Calculated properties

With r2SCAN meta-GGA, we obtain for the Nb_Zr defect in monoclinic ZrTi2InB (P2/m) (1 out of 6) a cell length a of 4.359 Å, a unit cell dimension b of 4.358 Å, a lattice constant c of 4.565 Å, a mean dopant–neighbour distance over the 2 closest atoms of 2.225 Å and a ΔV/V (per-atom volumes) of -1.117 %.
Calculations on NbNi6In (P4/mmm) with r2SCAN meta-GGA yield a cell length a of 3.669 Å, a lattice constant c of 7.318 Å, a mass density of 9.436 g/cm^3, an average distance from each atom to its closest neighbor of 2.555 Å and a mean nearest-neighbour (NN) distance of niobium for a coordination number of 12 of 2.559 Å.
With r2SCAN meta-GGA, we obtain for monoclinic Sc2AlSi2 (C2/m) a cell length a of 6.765 Å, a unit cell dimension b of 8.076 Å and a lattice constant c of 3.935 Å.
Calculations on the Ga_Al defect in tetragonal La3Al2 (P4/mbm) (doped with 25% gallium) with r2SCAN meta-GGA yield a cell length a of 8.100 Å, a lattice constant c of 4.740 Å and a ΔV/V (per-atom volumes) of -1.418 %.
Calculations on the Sb_W defect (site 1 of 2) in orthorhombic NbW3Se8 (Imm2) (1 out of 6) with r2SCAN+rVV10 yield a cell length a of 3.422 Å, a unit cell dimension b of 26.07 Å, a lattice constant c of 5.895 Å, a mean dopant–neighbour distance over the 6 closest atoms of 2.711 Å and a ΔV/V (per-atom volumes) of 4.446 %.
Calculations on the In_Zn defect in hexagonal FrZnAs (P-6m2) (1 out of 12) with r2SCAN meta-GGA yield a cell length a of 4.287 Å, a lattice constant c of 6.109 Å, a mean dopant–neighbour distance over the 3 closest atoms of 2.619 Å and a ΔV/V (per-atom volumes) of 2.118 %.
With r2SCAN meta-GGA, we obtain for orthorhombic BaMgAg (Fmmm) a cell length a of 6.687 Å, a unit cell dimension b of 6.689 Å, a lattice constant c of 17.03 Å, a mass density of 4.701 g/cm^3, an average distance from each atom to its closest neighbor of 3.117 Å and a mean nearest-neighbour (NN) distance of barium for a coordination number of 9 of 3.668 Å.
With r2SCAN+D3(BJ), we obtain for the Lu_Hf defect in trigonal ordered Hf0.25Zr0.75S0.25Te1.75 (P3m1) (1 out of 4) a cell length a of 3.950 Å, a lattice constant c of 26.48 Å, a mean dopant–neighbour distance over the 6 closest atoms of 2.943 Å and a ΔV/V (per-atom volumes) of 0.091 %.